DFT results

Calculations on m-Hf0.5Zr0.5O2 (space group P21/c) with substitutional Al at 3.12% of cation sites and H at 1.56% of anion sites (unstressed, disorder represented by a single Zr16Hf15AlO63H quasirandom cell) with PBEsol (remark: not checked against measurements) yield a pseudocubic lattice parameter, shortest axis of 5.111 Å, an intermediate pseudo-cubic cell parameter of 5.175 Å and a longest pseudocubic axis of 5.293 Å. Calculations on antipolar orthorhombic Pbca Hf0.5Zr0.5O2 with cation fractions of 6.25% zinc and 6.25% tungsten (unstressed, disorder represented by a single Hf14Zr14Zn2W2O64 quasirandom cell) with LDA (remark: not checked against measurements) yield a pseudocubic lattice parameter, shortest axis of 4.948 Å, an intermediate pseudo-cubic cell parameter of 5.005 Å and a longest pseudocubic axis of 5.172 Å. Calculations on antipolar orthorhombic (Pbca) Hf0.5Zr0.5O2 with Y on 12.5% of the cation sites and compensating vacancies on 3.12% of the O sites (clamped to the polar phase's (111) plane at -2% biaxial strain, in its own lowest orientation, one quasi-random Hf14Zr14Y4O62 cell) with PBEsol (remark: not checked against measurements) yield a pseudocubic lattice parameter, shortest axis of 5.047 Å, an intermediate pseudo-cubic cell parameter of 5.092 Å and a longest pseudocubic axis of 5.183 Å. Calculations on antipolar orthorhombic (Pbca) Hf0.5Zr0.5O2 doped with 6.25 cat.% Ho, charge-compensated by oxygen vacancies on 1.56% of the O sites (unstressed, disorder represented by a single Hf15Zr15Ho2O63 quasirandom cell) with LDA (remark: not checked against measurements) yield a pseudocubic lattice parameter, shortest axis of 4.984 Å, an intermediate pseudo-cubic cell parameter of 5.043 Å and a longest pseudocubic axis of 5.205 Å.